Calculated properties

1. monoclinic zirconia in P2_1/c, monoclinic, Mn-for-Zr substitution (Mn(Zr)), M_tot = 3 μ_B at q = 0, M_tot = 4 μ_B at q = -1: DFT (r2SCAN) (remark: the host also self-traps holes; such energies were too low in their lab check) vertical optical emission energy, defect to valence band, charge -1 before capture 0.66 eV, vertical hole photoionization energy of the defect in charge state 0 3.00 eV
2. a-TiSi2O6, one HCl molecule, at one cell's bottleneck, in a ring of 3 Ti, 4 Si and 7 O atoms, centred 2.14 Å from the nearest atom of the undisturbed glass, closest contact H to O 1.67 Å: r2SCAN+rVV10 (remark: not checked against measurements; a learned potential made the glass; for the intact gas, which may also react with the glass) activation energy for permeation, from the gas phase to the top of the easiest path through the glass 1.03 eV, migration energy Em (deepest site to the peak of the lowest-barrier path across the glass) 1.55 eV, zero-point energy (ZPE) correction to the energy barrier for permeation 0.08 eV
3. α-cristobalite SiO2 (101) slab, NH2 coverage 4.9 nm⁻², etch step (*O)3Si(NH2) + HF(g) + HF(g) → (*O)2SiF(NH2) + *OH + HF(g) (HF breaking the Si-O back bond, with a second HF as the proton's relay), A_cell = 1.63 nm²: RPBE//r2SCAN+rVV10 (remark: not checked against measurements; a better way to the gas may need less; the surface is metastable, as it has a lower form) desorption energy E_des of the volatile product 0.31 eV
4. amorphous In-Ga-Zn oxide (In:Ga:Zn = 1:1:2), O atom (bonded to 2 Ga and 1 Zn; 2.49 Å from the defect) at an O vacancy with one H 3.1 Å away (charge -1; as H on metal; the missing O was bonded to 2 Ga and 1 Zn; the metals nearest to the vacant site are In at 1.8 Å, Zn at 2.1 Å, Ga at 2.7 Å, In at 3.0 Å and Ga at 3.1 Å): HSE06 on r2SCAN geometries (remark: such values missed their lab check; a learned potential made the glass; it may ionize in a larger cell; metals trap two of the electrons, and in HSE06 such forms are almost never as stable as charge +1) C_Q(¹⁷O) 6.20 MHz
5. *Hf(NH3)Cl → *Hf(NH3) + *Cl on the Hf/N-terminated HfN(100) facet: rev-vdW-DF2 (remark: this method puts whole depositions too far uphill) ΔE_rxn (species adsorbed separately) 0.64 eV
6. the aqueous cleavage of the Si-O bond of Si(SiH3)3-OH (a cluster model of silicon) by water, 3 further explicit waters, in pure water, associative path: PBE0-D3(BJ)/SMD//B3LYP-D4 (remark: this method missed its lab check; the change with temperature is unreliable) log10 of the per-bond transition state theory rate in s⁻¹ at 80 °C in pure H2O -2.7, log10 of the per-bond transition state theory rate in s⁻¹ at 160 °C in pure H2O -1.5
7. the aqueous cleavage of the Si-Si bond of SiF3-SiH2BH3⁻ (a cluster model of boron-doped silicon) by OH⁻, 3 further explicit waters, etchant at 1 mol/L, associative path: ωB97M-V/SMD//B3LYP-D4 (remark: this method missed its lab check; continuum solvation is poor at so high a charge) electronic energy of the pre-reaction complex with respect to the separated reactants -23.8 kJ mol⁻¹, electronic energy of the adduct intermediate relative to the separated reactants -110.6 kJ mol⁻¹, SCF energy of TS2 relative to the separated reactants, Si-Si bond rupture with H transfer 31.1 kJ mol⁻¹, Eel(product complex) − Eel(separated reactants) -227.2 kJ mol⁻¹
8. c-boron arsenide, Si-for-B substitution adjacent to a Si-for-B substitution (Si(B)–Si(B)), lowest-energy configuration for each charge state: DD-r2SCAN (remark: the pair may not be bound; not checked against measurements) relaxation volume at charge +1, Fermi level at the top of the valence band 26.9 Å³, relaxation volume (charge state +1, electron reservoir at the CBM) 25.9 Å³, minimum dE_f/dε over defect orientations for biaxial tensile strain in the (001) plane, q = +1, EF at the VBM -393 meV/%, maximum dE_f/dε over defect orientations for biaxial tensile strain in the (001) plane, q = +1, EF at the VBM -339 meV/%, strain sensitivity of the defect formation energy under [110] uniaxial tensile stress, signed minimum over orientations (q = +1, Fermi level at VBM) -201 meV/%, max. dE_f/dε over orientations (uniaxial stress ∥ [110], tensile ε > 0, q = +1, EF = E_VBM) -133 meV/%
9. Ga-Zn-O in the amorphous phase (Ga:Zn at. ratio 2:1), Ga atom (neighbours O at 1.87, 1.88, 1.99 and 2.00 Å; H at 1.63 Å; nearest metal Ga at 2.89 Å; 1.63 Å from the defect) at an O vacancy holding one H (charge -1; as H on metal; the missing O was bonded to 2 Ga and 1 Zn; nearest metals Zn at 1.8 Å, Ga at 1.8 Å, Ga at 2.4 Å, Ga at 3.0 Å and Ga at 3.2 Å): HSE06 on r2SCAN geometries (remark: such values missed their lab check; a learned potential made the glass; it may ionize in a larger cell; metals trap two of the electrons) ⁷¹Ga C_Q -7.8 MHz, quadrupole asymmetry parameter η 0.39
10. AuAl2 (purple plague) in Fm-3m, cubic, Ta-for-Al substitution (Ta(Al)), Δμi ≤ 0 and vacancy E_f ≥ 0 as the only bounds on the rich limits, no limits from other compounds: DFT (r2SCAN) (remark: not checked against measurements) defect formation energy of dissolved Ta, Au-rich chemical potentials, bulk Ta reference 1.18 eV, defect formation energy of dissolved Ta, Al-rich chemical potentials, bulk Ta reference 1.91 eV
11. amorphous In2O3, O atom (bonded to 4 In; 3.04 Å from the defect) at an O vacancy holding one H (charge +1; as H on metal; the missing O was bonded to 4 In; nearest metals In at 1.9 Å, In at 2.2 Å, In at 2.2 Å, In at 2.7 Å and In at 3.4 Å): LAK on r2SCAN geometries (remark: such values missed their lab check; a learned potential made the glass) C_Q(¹⁷O) -1.85 MHz
12. Ti on Si's site near the interface of pseudomorphic Si0.75Ge0.25 on Si(001), interface 1, 2.1 Å into Si0.75Ge0.25, 4×Si coordination: DFT (r2SCAN) (remark: one site in one model) spacing of the (q/q−1) and (q+1/q) charge transition levels, U_eff = ε(q/q−1) − ε(q+1/q), at q = 0 1.20 eV
13. heavily doped Ge (Fd-3m) with Zn substituting for 0.781% of the host atoms (3.4×10²⁰ cm⁻³), neutral dopants in a periodic supercell, undoped r2SCAN lattice parameters, without SOC, CBM taken at L: DFT (r2SCAN) (remark: not checked against measurements) energy of the zone-centre electron valley measured from the conduction-band edge, without doping -0.061 eV, doping shift ΔEΓ − ΔEc of the CB valley at Γ relative to the band edge 0.007 eV, CBM-referenced energy of the pristine host's conduction valley at 0.81 of the Γ→X path 0.346 eV, doping-induced change in the Δ-valley energy (k = 0.81 ΓX) relative to the conduction band edge -0.002 eV
14. amorphous Y2Si2O7, reaction Y-O + NH3 → Y-NH2 + H-O of one molecule with one Y-O bond, lowest found in a search over such bonds: rev-vdW-DF2 on r2SCAN+rVV10 geometries (remark: the same calculation in r2SCAN+rVV10 missed its lab check on reaction energies; a learned potential made the glass; the search is unsure in glasses with a metal; the attacked bond doesn't fully break) reaction energy ΔE referenced to the isolated molecule and the bare glass, negative if favorable -0.36 eV
15. Si interstitial defect near the interface between SiO2 and the underlying Si3N4, 2.4 Å into the amorphous Si3N4 from interface 1, bonded to 2 N + 1 O + 1 Si at charge +2, bonded to 2 N + 1 Si at charge -2, Fermi level at the VBM of amorphous Si3N4, against Si: DFT (r2SCAN) (remark: one site in one model; not checked against measurements) E_form(q = +2) 0.50 eV
16. pristine (100) face of TiC, ordered monolayer of the carboxylic acid C5H10O2 (R-COOH → RCOO* + ½ H2, R = butyl), 1-molecule cell, 3.57 molecules/nm²: rev-vdW-DF2 (remark: not checked against measurements) per-molecule reaction energy ΔEr (from the uncoated surface and gaseous reactant, ΔEr < 0 favorable) -1.31 eV, area-normalised energy of reaction between the uncoated substrate and the vapour (negative when exothermic) -4.7 eV/nm², φ (uncoated substrate) 4.68 eV
17. F_O defect in a-In-Zn-O (In/Zn = 1/2), site mean: DD-PBE0 + transition-state theory with r2SCAN prefactors (remark: a learned potential made the glass; not checked against measurements; a lower hop is often missed; one hop doesn't show how mobile it is) log₁₀ of the minimum-barrier F site-to-site hop rate (per s), charge +1, at 100 °C -2.9, log₁₀ of the minimum-barrier F site-to-site hop rate (per s), charge +1, at 250 °C 1.7, log₁₀ of the minimum-barrier F site-to-site hop rate (per s), charge +1, at 400 °C 4.2
18. hydrogenated amorphous silicon carbide (SiC:H) with 42% H (modelled as Si40C44H60), reaction Si-C + H2S → Si-SH + H-C of one molecule with one Si-C bond, at one 1.9 Å bond picked for a low transition state, with the attacked Si bonded to 4 C, and the leaving C to 4 Si at angles of 86°, 121° and 122° to the bond: PBE0-D3(BJ) on r2SCAN+rVV10 geometries (remark: barely checked against measurements; the glass is a bond-switching model; probably about 0.2 eV too low, to judge by coupled cluster on molecules) transition-state energy relative to the gas-phase molecule and pristine glass 1.23 eV, barrier height from the molecule's lowest-energy configuration adjacent to the bond 1.07 eV
19. hafnon (hafnium silicate), Si-on-Hf antisite defect adjacent to an Y-for-Hf substitution (Si(Hf)–Y(Hf)), charge 0, spin 1/2, about Cs symmetry, nucleus: O with 1 Si at 1.61 Å and 2 Hf at 2.12 to 2.27 Å, 2.7 Å from the atom with the most spin, mean of 2 alike: r2SCAN on HSE06 geometries (remark: a lower, rearranged state exists; in a test radical the isotropic part was over 25% off the all-electron value) a_iso(¹⁷O) -2.82 MHz, ¹⁷O anisotropic HFCC A_aniso (A∥ = A_iso + 2A_aniso) -6.59 MHz
20. fully hydrogen-covered diamond(111), a single H on each outermost C, etch step (*C)3CH + Br(g) → (*C)3C• + HBr(g) (Br• taking H), 0.88 nm² slab cell: RPBE//r2SCAN+rVV10 (remark: not checked against measurements; without the halogen atom's spin-orbit coupling) energy change of reaction, separated reactants to products after desorption 0.34 eV
21. the reaction CH2C(O)CHCO* → CH2C(CH)O* + CO* on Pt(111): r2SCAN+rVV10//rev-vdW-DF2 (remark: not checked against measurements) ΔE_rxn (species adsorbed separately) -0.47 eV
22. single antimony adatom on a bare MgO(100) surface: DFT (PBEsol) (remark: not checked against measurements) adsorption energy relative to the free atom (negative = bound) -0.763 eV
23. substitutional Al on the S site in freestanding 1T-HfS2 monolayer: hybrid DFT (HSE06) (remark: depends on the cell's size; not checked against measurements) neutral formation energy relative to fcc aluminum and α-S 5.13 eV
24. thermal ALD of CuAl on Al/Cu-terminated η2-CuAl(001) (axes b < c < a) from Cu(acac)2, then Al(CH3)3, then H2, doses: 10 Pa for 2 s then 100 Pa for 10 s then 100 Pa for 10 s, with 5 s purges, acac: acetylacetonate: a mean-field microkinetic model on rev-vdW-DF2 (worse than guessing on published processes) (remark: this model missed its lab check; growth from the precursor alone may be false; the precursor already loosens a ligand as it lands; the model has no sink for the precursor's carbon, so any that stays limits growth; saturation is unsure, as dense layers rebuild the surface; no growth of CuAl, with solid Al2O3 favoured; that may be false, as this functional puts deposition too far uphill) net Al atom uptake per ALD cycle at 100 °C 0.00 atoms/nm², net Cu atom uptake per ALD cycle at 100 °C 0.00 atoms/nm², net Al atom uptake per ALD cycle at 200 °C 0.00 atoms/nm², net Cu atom uptake per ALD cycle at 200 °C 0.00 atoms/nm²